Simulation summary

| compound | case | theory | remark | result |
|---|---|---|---|---|
| InGaZnO4 (amorphous, quench rate = 270 K/ps) | O atom (bonded to 1 In, 1 Ga and 2 Zn; 3.22 Å from the defect) at interstitial H (charge +1; as a hydroxyl; nearest metals Zn at 2.4 Å, Zn at 2.5 Å, Zn at 2.6 Å, Ga at 2.6 Å and In at 2.6 Å) | r²SCAN | such values missed their lab check; a learned potential made the glass | ¹⁷O quadrupolar coupling constant C_Q 2.81 MHz; quadrupolar asymmetry 0.43 |
| a-InGaZnO (In:Ga:Zn = 2:1:2) | O atom (neighbours Ga at 1.80 Å (which has 4 O), Zn at 2.04 Å (5 O), In at 2.07 Å (6 O); 2.8 Å from the defect) at interstitial H (charge -1; as H on metal; nearest metals Zn at 1.7 Å, In at 1.8 Å, In at 2.4 Å, In at 3.1 Å and Zn at 3.6 Å) | HSE06 on r2SCAN geometries | such values missed their lab check; a learned potential made the glass; usually not the lowest form at this charge | ¹⁷O quadrupolar coupling constant C_Q -4.37 MHz; quadrupolar asymmetry 0.65 |
| amorphous In-Ga oxide (In:Ga = 3:1) | O atom (bonded to 4 In at 2.09 to 2.24 Å), defect-free, quenched sample 4 | r²SCAN | such values missed their lab check; a learned potential made the glass | ¹⁷O quadrupolar coupling constant C_Q 1.78 MHz; quadrupolar asymmetry 0.85 |
| amorphous In-Ga-Zn oxide (In:Ga:Zn = 3:1:2) | O atom (bonded to 3 In and 1 Zn at 2.01 to 2.31 Å), defect-free, quenched sample 1 | HSE06 on r2SCAN geometries | such values missed their lab check; a learned potential made the glass | ¹⁷O quadrupolar coupling constant C_Q -2.49 MHz |